Computed values

half-Heusler RuHfSb; PBEsol+SOC; relative increase in electrical resistivity with temperature at 300 K 0.35 % per K; ρ(77 K) 8.7 μΩ·cm; ρ_wire (8 nm, 300 K, best of three axes) 63 μΩ·cm; 300 K current-weighted mean free path of conduction electrons 2.3 nm; Drude scattering time τ at 300 K 6.1 fs; Wiedemann–Franz electronic thermal conductivity at 300 K 15 W/mK
tetragonal Co2YSi2 (space group I4/mmm); r²SCAN; relative increase in electrical resistivity with temperature at 300 K 0.40 % per K; ρ(77 K) 1.2 μΩ·cm; ρ_wire (8 nm, 300 K, best of three axes) 17 μΩ·cm; 300 K current-weighted mean free path of conduction electrons 13 nm; Drude scattering time τ at 300 K 24 fs; Wiedemann–Franz electronic thermal conductivity at 300 K 60 W/mK
NdPdGa (space group Pnma); r²SCAN; relative increase in electrical resistivity with temperature at 300 K 0.34 % per K; ρ(77 K) 15 μΩ·cm; ρ_wire (8 nm, 300 K, best of three axes) 75 μΩ·cm; 300 K current-weighted mean free path of conduction electrons 3.0 nm; Drude scattering time τ at 300 K 6.3 fs; Wiedemann–Franz electronic thermal conductivity at 300 K 10 W/mK
TiTa5Ir2 (space group P-4m2); r²SCAN; relative increase in electrical resistivity with temperature at 300 K 0.37 % per K; ρ(77 K) 3.6 μΩ·cm; ρ_wire (8 nm, 300 K, best of three axes) 33 μΩ·cm; 300 K current-weighted mean free path of conduction electrons 7.4 nm; Drude scattering time τ at 300 K 14 fs; Wiedemann–Franz electronic thermal conductivity at 300 K 30 W/mK
antifluorite diiridium phosphide; r²SCAN; relative increase in electrical resistivity with temperature at 300 K 0.37 % per K; ρ(77 K) 0.63 μΩ·cm; ρ_wire (8 nm, 300 K, best of three axes) 13 μΩ·cm; 300 K current-weighted mean free path of conduction electrons 24 nm; Drude scattering time τ at 300 K 20 fs; Wiedemann–Franz electronic thermal conductivity at 300 K 190 W/mK
BaPtSn (space group P213); PBEsol+SOC; relative increase in electrical resistivity with temperature at 300 K 0.34 % per K; ρ(77 K) 11 μΩ·cm; ρ_wire (8 nm, 300 K, best of three axes) 99 μΩ·cm; 300 K current-weighted mean free path of conduction electrons 12 nm; Drude scattering time τ at 300 K 23 fs; Wiedemann–Franz electronic thermal conductivity at 300 K 15 W/mK
orthorhombic PdNdGe2 (space group Cmcm); r²SCAN; relative increase in electrical resistivity with temperature at 300 K 0.35 % per K; ρ(77 K) 6.0 μΩ·cm; ρ_wire (8 nm, 300 K, best of three axes) 39 μΩ·cm; 300 K current-weighted mean free path of conduction electrons 5.9 nm; Drude scattering time τ at 300 K 7.6 fs; Wiedemann–Franz electronic thermal conductivity at 300 K 24 W/mK
SrMg2Au (space group Cmcm); r²SCAN; relative increase in electrical resistivity with temperature at 300 K 0.36 % per K; ρ(77 K) 3.2 μΩ·cm; ρ_wire (8 nm, 300 K, best of three axes) 26 μΩ·cm; 300 K current-weighted mean free path of conduction electrons 11 nm; Drude scattering time τ at 300 K 15 fs; Wiedemann–Franz electronic thermal conductivity at 300 K 41 W/mK
orthorhombic Zn2La (space group Imma); r²SCAN; relative increase in electrical resistivity with temperature at 300 K 0.34 % per K; ρ(77 K) 18 μΩ·cm; ρ_wire (8 nm, 300 K, best of three axes) 94 μΩ·cm; 300 K current-weighted mean free path of conduction electrons 2.0 nm; Drude scattering time τ at 300 K 4.3 fs; Wiedemann–Franz electronic thermal conductivity at 300 K 8.9 W/mK
hexagonal RuZr6Te2 (space group P-62m); PBEsol+SOC; relative increase in electrical resistivity with temperature at 300 K 0.35 % per K; ρ(77 K) 9.8 μΩ·cm; ρ_wire (8 nm, 300 K, best of three axes) 30 μΩ·cm; 300 K current-weighted mean free path of conduction electrons 3.2 nm; Drude scattering time τ at 300 K 7.4 fs; Wiedemann–Franz electronic thermal conductivity at 300 K 13 W/mK
hexagonal scandium monotelluride (space group P6_3/mmc); r²SCAN; relative increase in electrical resistivity with temperature at 300 K 0.36 % per K; ρ(77 K) 14 μΩ·cm; ρ_wire (8 nm, 300 K, best of three axes) 92 μΩ·cm; 300 K current-weighted mean free path of conduction electrons 4.2 nm; Drude scattering time τ at 300 K 11 fs; Wiedemann–Franz electronic thermal conductivity at 300 K 9.0 W/mK
Ti2Nb2C3 (space group C2/m); r²SCAN; relative increase in electrical resistivity with temperature at 300 K 0.46 % per K; ρ(77 K) 2.3 μΩ·cm; ρ_wire (8 nm, 300 K, best of three axes) 34 μΩ·cm; 300 K current-weighted mean free path of conduction electrons 7.7 nm; Drude scattering time τ at 300 K 17 fs; Wiedemann–Franz electronic thermal conductivity at 300 K 26 W/mK